Compound	Space group	Theory	Result
ZrMn3FePt5	Pm	r²SCAN	largest atomic moment 4.03 μB; magnetisation 0.00 T; size of the spin polarisation at Fermi level 0.0 %; lead of parallel spins over the best other order -76.4 meV per magnetic atom
monoclinic Ba$_2$ThSnO$_6$	C2/m, #12	r²SCAN	volume 16 Å³ per atom